DFT results

The (101) face of La3W2N6 (I4/mmm) (3.9 Å slab) was studied in hybrid DFT (HSE06), where its calculated band gap equals 0.00 eV. Substitutional magnesium on the tin site in ordered Sn0.2Ge0.2Si0.6 (R-3m) (substituted fraction x = 1/6) was studied in PET-MAD-S 1.6 (machine-learned potential), where its substitution energy equals 1.28 eV. Within B3LYP, substitutional tellurium on the selenium site (next to 3 Cd and 1 Hg) in Cd2Hg2SSe3 (R3m) (substituted fraction x = 1/12) is found to have a calculated widest gap near the Fermi level of 0.708 eV and a calculated gap between filled and empty levels of 0.708 eV. The (110) face of NiAu4Zn3 (P4/mmm) (11.1 Å slab) was studied in DFT-PBEsol, where its density of states within about 0.2 eV of the Fermi level equals 0.392 states/eV per atom. Li4CaBi2 (C2/m) was studied in DD-RSH-CAM, where its onset of strong absorption (10 per μm) equals 1.997 eV, its reflectance at 589 nm equals 42.91 %, its refractive index at 589 nm equals 4.691, its extinction coefficient at 589 nm equals 0.693, its refractive index at 193 nm equals 0.770 and its extinction coefficient at 193 nm equals 1.923. Within DFT-PBEsol, Cu2ZnSnSeTe3 (Cm) (remark: without LO-TO splitting) is found to have a highest zone-center phonon frequency of 204 cm⁻¹. Within r2SCAN+SOC, substitutional germanium on the gallium site in Ti3GaC (R-3m) (substituted fraction x = 1/7) (remark: doubtful: it includes the strain energy of another functional's geometry) is found to have a substitution energy of 0.15 eV. Within DD-RSH-CAM+SOC, AlB6N7 (C2) is found to have a calculated widest gap near the Fermi level of 6.254 eV and a calculated gap between filled and empty levels of 6.254 eV. A (110) film of Ca2Pd2In3 (approximately 8 Å thick, indexed in the ordered unit cell, with Li on the outermost Ca sites) was studied in DFT-PBEsol, where its mean distance to the nearest neighbour equals 2.695 Å, its height between the outermost atoms equals 6.061 Å and its distance from a replaced site to the nearest atom of the rest of the film equals 2.813 Å. Within DFT (r2SCAN), the (11-20) face of TaWN (P3m1) (7.6 Å slab) is found to have a mean distance to the nearest neighbour of 2.076 Å, a distance between the film's outermost nuclei of 6.131 Å and a shortest distance between two atoms of 2.028 Å. Within rVV10, As substituting for Ti in 1T-TiS2 (P-3m1) (1 in 9) is found to have a substitution energy of 4.24 eV. The (001) face of BaRhIn2 (Cmcm) (12.0 Å slab) was studied in rMS-RPBEl, where its density of states within about 0.2 eV of the Fermi level equals 0.546 states/eV per atom.